Computed values

At the r²SCAN with HSE06's shift level, a-Zr<sub>0.43</sub>Mg<sub>0.23</sub>Ta<sub>0.22</sub>Si<sub>0.12</sub>O<sub>1.88</sub> (remark: a learned potential made the glass) shows a calculated Tauc gap of 5.036 eV and a refractive index at 633 nm of 2.027.
According to r²SCAN with HSE06's shift, a-Nb<sub>0.46</sub>Hf<sub>0.33</sub>Ti<sub>0.21</sub>O<sub>2.23</sub> (remark: a learned potential made the glass) has a calculated Tauc gap of 4.157 eV and a refractive index at 633 nm of 2.217.
According to r²SCAN with HSE06's shift, a-Hf<sub>0.54</sub>Al<sub>0.27</sub>Si<sub>0.19</sub>O<sub>1.86</sub> (remark: a learned potential made the glass) has a calculated Tauc gap of 5.849 eV and a refractive index at 633 nm of 1.861.
According to r²SCAN with HSE06's shift, amorphous silicon boron oxynitride (Si<sub>0.78</sub>B<sub>0.22</sub>O<sub>1.569</sub>N<sub>0.214</sub>) (remark: a learned potential made the glass) has a calculated Tauc gap of 6.666 eV and a refractive index at 633 nm of 1.506.